First-principles data

Within HSE, Ba$_{4}$Cu$_{2}$Sb$_{3}$P in Cm, No. 8 is found to have a calculated band gap E$_{g}$ of 0.00 eV.
Within r2SCAN-L, In2Se in P-3m1 is found to have an atomic volume of 28.7 Å3/atom.